First-principles data

According to r2SCAN+rVV10, a free-standing (101) film of 6 cation layers cut from tetragonal (P42/nmc) Hf0.5Zr0.5O2 (indexed on a 3.6 × 3.6 × 5.2 Å cell, Hf and Zr in alternate planes, bare, doped with 1 Si for Hf per 45 Å² cell, dopants in the outermost cation layer) (remark: this method missed its lab check; the doped film is only metastable) has a segregation energy E_seg with respect to the middle of the film (negative values favor segregation) of -0.179 eV per Si. According to r2SCAN on r2SCAN+rVV10 geometries, a vacuum-separated ZrO2 (-111) slab containing 6 cation layers and constructed from the monoclinic structure (space group P21/c) (unpassivated slab, 2×1 in-plane supercell, 1 Si in place of Zr per 89 Å², dopants in the second cation plane) (remark: the same calculation in r2SCAN+rVV10 missed its lab check) has a segregation energy E_seg with respect to the middle of the film (negative values favor segregation) of -0.103 eV per Si.